First-principles data

Calculations on an O atom (bonded to 2 In, 1 Ga and 1 Zn; 3.91 Å from the defect) at an O vacancy holding one H (charge +1; as H on metal; the missing O was bonded to 1 In, 1 Ga and 1 Zn; nearest metals In at 1.9 Å, Ga at 2.3 Å, Zn at 2.4 Å, In at 2.8 Å and In at 3.4 Å) in InGaZnO4 in the amorphous phase with LAK on r2SCAN geometries (remark: such values missed their lab check; a learned potential made the glass) yield a ¹⁷O NMR quadrupolar coupling parameter C_Q of 2.53 MHz.